crystal	case	theory	remark	A_iso(¹⁸³W) [MHz]
aluminum nitride (AlN)	tungsten on the aluminum site (W_Al), charge +1, spin 1, about C3v symmetry, nucleus: W with 5 N at 1.97 to 2.72 Å, part of the defect and with the most spin	HSE06	transition-metal guests' couplings missed their lab check; much of the isotropic part may be the PAW potential's error; the PAW potential made test molecules' isotropic parts too large; the orbital term is left out, and may be large; the isotropic part lacks core polarization; in a test radical the isotropic part was over 25% off the all-electron value	-131